Compound	Space group	System	experiment	Functional	Remark	Result
Cu1 O2 Sn1	P4mm	-	-	PBE+D3	doubtful: the k-mesh, or the interpolation on it, may be too coarse	density of states within about 0.2 eV of the Fermi level 0.389 states/eV per atom; mean Fermi velocity 3.602 10⁵ m/s
Cu1 O1	P42/mmc	-	-	LDA	-	density of states within about 0.2 eV of the Fermi level 0.565 states/eV per atom; mean Fermi velocity 2.937 10⁵ m/s
B27 FeB	-	(001) slab, film thickness 4.0 Å	-	GGA-PBEsol	-	density of states within about 0.2 eV of the Fermi level 0.401 states/eV per atom; spin polarisation near the Fermi level -34.13 %; largest spin moment on one atom 2.300 μB
Ga1 Ge1 Sb1 Te4	R3m	-	-	r²SCAN	doubtful	density of states within about 0.2 eV of the Fermi level 0.589 states/eV per atom
Ta4C5	I4/m	-	-	GGA-PBE	-	density of states within about 0.2 eV of the Fermi level 0.377 states/eV per atom
Al1 Sb1	R-3m	2D sheet, number of layers: 2	-	r2SCAN+D4	-	density of states within about 0.2 eV of the Fermi level 0.475 states/eV per atom
ordered Ta0.5Nb0.5As0.5P0.5	Imm2	(010) slab, film thickness 3.4 Å	-	LDA	doubtful	density of states within about 0.2 eV of the Fermi level 0.664 states/eV per atom
Al1 Fe3	Fm-3m	-	ordered moment = 2.14 μB (for Fe, Fe I site)	LDA	-	density of states within about 0.2 eV of the Fermi level 0.977 states/eV per atom; mean Fermi velocity 2.242 10⁵ m/s; spin polarisation near the Fermi level -32.86 %; largest spin moment on one atom 2.289 μB
Nb1 Si4 W1	C2/m	(100) slab, film thickness 16.1 Å	-	GGA-PBE	-	density of states within about 0.2 eV of the Fermi level 0.448 states/eV per atom
B2 V1	-	(11-20) surface slab, t ≈ 8 Å, outermost V atoms replaced with Cr	-	WC	-	density of states within about 0.2 eV of the Fermi level 0.498 states/eV per atom; spin polarisation near the Fermi level 44.14 %; largest spin moment on one atom 1.186 μB
hcp Tc	-	(10-10) slab, film thickness 9.4 Å	-	r2SCAN+rVV10	-	density of states within about 0.2 eV of the Fermi level 0.990 states/eV per atom
Cu6 P5 Sr2	I4/mmm	(101) slab, film thickness 4.1 Å	-	r2SCAN+D4+SOC	-	density of states within about 0.2 eV of the Fermi level 0.243 states/eV per atom
L10 NiFe	P4/mmm	(110) slab, film thickness 8.7 Å	-	LDA	-	density of states within about 0.2 eV of the Fermi level 1.007 states/eV per atom; spin polarisation near the Fermi level -41.06 %; largest spin moment on one atom 2.810 μB
α-Zr	-	(11-20) slab, film thickness 4.8 Å	-	GGA-PBE	-	density of states within about 0.2 eV of the Fermi level 1.757 states/eV per atom
Cu2 Ru4 Ta3 Ti3	P-3m1	(10-10) slab, film thickness 11.4 Å	-	r²SCAN	-	density of states within about 0.2 eV of the Fermi level 0.637 states/eV per atom
Fe2 Ni1	P-3m1	(10-10) slab, film thickness 16.8 Å	-	LDA	doubtful	density of states within about 0.2 eV of the Fermi level 1.361 states/eV per atom; spin polarisation near the Fermi level -25.20 %; largest spin moment on one atom 2.592 μB
6R-TaSe2	R3m	2D sheet, 1-layer slab	-	GGA-PBE	-	density of states within about 0.2 eV of the Fermi level 0.608 states/eV per atom
Bi4 Ni3	C2/m	(001) slab, film thickness 5.4 Å	-	r2SCAN+rVV10	-	density of states within about 0.2 eV of the Fermi level 0.506 states/eV per atom
LaRu3SiSb	P-6m2	-	-	GGA-PBEsol	-	density of states within about 0.2 eV of the Fermi level 0.828 states/eV per atom
TiO	-	(11-20) film, about 8 Å thick, with Co for the outermost Ti	-	GGA-PBEsol	-	density of states within about 0.2 eV of the Fermi level 0.433 states/eV per atom; spin polarisation near the Fermi level -35.81 %; largest spin moment on one atom 1.409 μB
Co2 Si2 Zr1	I4/mmm	-	-	GGA-PBE	-	density of states within about 0.2 eV of the Fermi level 0.504 states/eV per atom
Nb1 O4 V1	Imm2	-	-	GGA-PBE	doubtful	density of states within about 0.2 eV of the Fermi level 0.174 states/eV per atom; spin polarisation near the Fermi level 85.49 %
Cd1 Hf1	P4/nmm	-	-	r2SCAN+D3(BJ)	-	density of states within about 0.2 eV of the Fermi level 0.498 states/eV per atom
ordered Hf0.5Ti0.5Si	Pmn21	-	-	GGA-PBEsol	-	density of states within about 0.2 eV of the Fermi level 0.276 states/eV per atom